First-principles data

When a missing La atom (VLa) in pyrochlore lanthanum hafnate in Fd-3m, No. 227 is calculated with r²SCAN with HSE06 band edges, the unpaired electrons (charge +3) is 0.00, the unpaired electrons (charge +2) is 1, the unpaired electrons (charge 0) is 1, the unpaired electrons (charge -1) is 0.00, the unpaired electrons (charge -2) is 1 and the unpaired electrons (charge -3) is 0.00.
When a missing Zn atom (VZn) in ZnMg3O4 in Pmmm, No. 47 is calculated with r²SCAN with HSE06 band edges (remark: further charges may be stable), the unpaired electrons (charge -1) is 1 and the unpaired electrons (charge -2) is 0.00.
When Zn vacancy in Zn2GeSiN4 in I-4 (site 2c at 0 0.5 0.25) is calculated with r²SCAN with HSE06 band edges, the unpaired electrons (charge +4) is 0.00, the unpaired electrons (charge +2) is 0.00, the unpaired electrons (charge +1) is 1, the unpaired electrons (charge -1) is 1 and the unpaired electrons (charge -2) is 0.00.
We ran r²SCAN+rVV10 with HSE06 band edges on S vacancy in Ge3SeS2 in P21/m (site 2e at 0.73 0.25 0.95) (remark: further charges may be stable) and found that its unpaired electrons (charge +2) is 0.00, its unpaired electrons (charge 0) is 0.00, its unpaired electrons (charge -1) is 1 and its unpaired electrons (charge -2) is 0.00.
We ran r²SCAN+rVV10 with HSE06 band edges on a Mn substitutional on In (MnIn) in InCdSbTe in R3m, No. 160 and found that its unpaired electrons (charge 0) is 4 and its unpaired electrons (charge -1) is 5.
When a missing Nb atom (VNb) in NbAg3Se2S2 in Cmm2, No. 35 is calculated with r²SCAN+rVV10 with HSE06 band edges, the unpaired electrons (charge +1) is 0.00, the unpaired electrons (charge 0) is 1, the unpaired electrons (charge -1) is 0.00, the unpaired electrons (charge -2) is 1, the unpaired electrons (charge -3) is 0.00 and the unpaired electrons (charge -4) is 1.
When Zn on Si's site in Ag2ZnSiS4 in Pc is calculated with r²SCAN with HSE06 band edges (remark: further charges may be stable), the unpaired electrons (charge +1) is 1, the unpaired electrons (charge -1) is 1 and the unpaired electrons (charge -2) is 0.00.
We ran r²SCAN with HSE06 band edges on a Ga substitutional on C (GaC) in Si2CN4 in Aea2, No. 41 (remark: further charges may be stable) and found that its unpaired electrons (charge 0) is 1 and its unpaired electrons (charge -1) is 0.00.
When a Mg substitutional on Al (MgAl) in AlCdSbS in R3m, No. 160 is calculated with r²SCAN+rVV10 with HSE06 band edges, the unpaired electrons (charge 0) is 1 and the unpaired electrons (charge -1) is 0.00.
We ran r²SCAN with HSE06 band edges on Cd vacancy in AgCd2AlO4 in I-42m (remark: further charges may be stable) and found that its unpaired electrons (charge -1) is 1 and its unpaired electrons (charge -2) is 0.00.
When a Nb substitutional on Te (NbTe) in cesium tellurium iodide (Cs2TeI6) in Fm-3m, No. 225 is calculated with r²SCAN+rVV10 with HSE06 band edges, the unpaired electrons (charge +1) is 0.00 and the unpaired electrons (charge 0) is 1.
When a missing O atom (VO) in Bi2Si3O9 in P6_3/m, No. 176 (Wyckoff site 6h, x = 0.06, y = 0.81, z = 0.25) is calculated with r²SCAN with HSE06 band edges (remark: further charges may be stable), the unpaired electrons (charge +2) is 0.00, the unpaired electrons (charge 0) is 0.00 and the unpaired electrons (charge -1) is 1.